DFT results

[GAM] HfSc3Ti4P4 (space group I4mm): density of states within about 0.4 eV of the Fermi level = 0.685 states/eV per atom, energy of mixing from ScTiP and HfTiP in the P4/nmm structure = 3.564 meV/atom